Calculated properties

Crystal & System & Method & Root-mean-square displacement of Sb along one axis at 298 K by PBEsol [Å] \\
\hline
half-Heusler IrTiSb & element: Sb & PBEsol, harmonic & 0.064 \\